DFT results

DFT (r2SCAN) run on Pt2Ge (space group P31m), Ir substituting for Ge (site 1 of 2), 1 in 9 finished: density of states within about 0.4 eV of the Fermi level = 0.485 states/eV per atom
DFT (r2SCAN) run on ordered Cs2As0.5P2.5 (space group Cm, monoclinic) finished: volume = 37.1 Å³/atom
hybrid DFT (HSE06) run on Sn4Al(001) (space group Ccce, orthorhombic), 6.6 Å film (remark: doubtful: it includes the strain energy of another functional's geometry) finished: surface energy = 0.46 J/m2
optB88-vdW run on In2Cu3Pd4 (space group C2/m, monoclinic), neutral Cu-on-Pd antisite defect (next to 6 Cu, 3 In and 3 Pd), 36-atom cell, from the pure elements (remark: doubtful: it includes the strain energy of another functional's geometry) finished: formation energy = 0.50 eV
PET-MAD-S 1.6 (machine-learned potential) run on YLa2MgO (space group P4/mmm, tetragonal), neutral Y-on-La antisite defect, 30-atom cell, from the pure elements finished: formation energy = 0.08 eV
rVV10 run on ZrSe2Br2 (space group P-1), neutral Br interstitial, 30-atom cell finished: theoretical widest gap near the Fermi level = 0.687 eV, theoretical gap between filled and empty levels = 0.022 eV
DFT (r2SCAN) run on δ-TiH2 (space group Fm-3m), (111) surface, 7.6 Å film finished: work function = 4.10 eV
mTASK run on Ca2GeP2(100) (space group Cmc2_1, orthorhombic), 5.7 Å film (remark: doubtful) finished: work function = 2.77 eV
DFT (r2SCAN) run on Ag2MgSiS4(100) (space group I-42m, tetragonal), 8.2 Å film finished: theoretical band gap = 1.08 eV
mBEEF run on CuMgNaF6(11-20) (space group P312, trigonal), 10.3 Å film (remark: doubtful: the run may have ended in a false, metastable or unconverged electronic or spin state) finished: magnetic moment = 0.11 μB/atom
DFT-PBEsol run on InSbTe2 (space group R3m), (11-20) surface, 8.6 Å film finished: theoretical smallest direct gap = 0.485 eV
r2SCAN+rVV10 run on Al6CuTi7 (space group P2/m, monoclinic), neutral vacant Ti site (site 2 of 4), 28-atom cell finished: density of states within about 0.4 eV of the Fermi level = 0.855 states/eV per atom
r2SCAN+SOC run on Bi4AuPd(010) (space group P2_1/c, monoclinic), 10.2 Å film finished: work function = 4.09 eV
hybrid DFT (HSE06) run on CuBSSe (space group I2_12_12_1, orthorhombic) finished: bulk modulus = 103 GPa
PBEsol+DMFT run on RuLaK2O6 (space group Fm-3m, cubic), neutral vacant K site, 30-atom cell finished: largest lasting moment of a d shell in the paramagnet = 0.429 μB, largest instantaneous moment of a d shell = 1.740 μB
DFT-PBEsol run on PdCo(10-11) (space group R-3m, rhombohedral), 9.1 Å film finished: surface energy = 1.89 J/m2
DFT-PBEsol run on Rh6SmGe4 (space group P-6m2, hexagonal), As on the Ge site (9-fold site), 1 in 12 finished: lattice constant a = 7.138 Å, lattice constant c = 3.819 Å, mean distance from the doped site to its 9 nearest neighbours = 2.493 Å, change in volume per atom = 0.071 %
DFT-PBEsol run on InRh2Hf2(100) (space group P4/mbm, tetragonal), 11.3 Å film finished: work function = 3.79 eV
vdW-DF-C09 run on AgPd6Pt (space group Fm-3m, cubic) finished: density of states within about 0.4 eV of the Fermi level = 1.348 states/eV per atom
r2SCAN+SOC run on Al4RuTaTi2 (space group Pmm2, orthorhombic), neutral Ti-on-Ta antisite defect, 32-atom cell finished: density of states within about 0.4 eV of the Fermi level = 0.639 states/eV per atom
DFT (r2SCAN) run on Sn3AsTe2 (space group C2/m, monoclinic) finished: formation energy = -0.15 eV/atom
HSE12 run on Ga2RuSc6(10-10) (space group P-62m, hexagonal), 19.8 Å film finished: theoretical band gap = 0.00 eV
hybrid DFT (HSE06) run on Ta3B2 (space group P4/mbm, tetragonal), Fe on the Ta site (12-fold site), 1 in 18 finished: density of states within about 0.4 eV of the Fermi level = 0.224 states/eV per atom, spin polarisation near the Fermi level = 1.45 %, net spin moment of the cell = 2.458 μB, largest spin moment on one atom = 2.959 μB
r2SCAN+D4 run on LaPTe (space group Pnma) finished: volume = 27.4 Å³/atom
DFT (LDA) run on TiMoCN (space group P63mc) finished: density of states within about 0.4 eV of the Fermi level = 0.770 states/eV per atom, largest spin moment on one atom = 0.000 μB
DFT (r2SCAN) run on ordered Hf0.5Ti0.5VN2(11-20) (space group R3m, rhombohedral), 7.5 Å film finished: density of states within about 0.2 eV of the Fermi level = 0.486 states/eV per atom
r2SCAN+D3(BJ) run on Hf2SiAsTe2 (space group P-4m2), sheet, 2 layers (remark: doubtful) finished: cleavage energy = 0.44 J/m2
WC run on AlZn3Mg2 (space group R-3m, rhombohedral), neutral vacant Mg site, 24-atom cell finished: density of states within about 0.4 eV of the Fermi level = 0.318 states/eV per atom
DFT-PBEsol run on Mg3Ge2 (space group P4/mbm, tetragonal) finished: volume = 19.8 Å³/atom
hybrid DFT (HSE06) run on VCrCsCl6 (space group P312, trigonal) finished: formation energy = -1.78 eV/atom
DFT (LDA) run on SnNiPdTi (space group F-43m, cubic), neutral vacant Pd site, 32-atom cell finished: density of states within about 0.4 eV of the Fermi level = 0.707 states/eV per atom
DFT-PBEsol run on Mg4NiCu (space group P4/mcc) finished: volume = 17.2 Å³/atom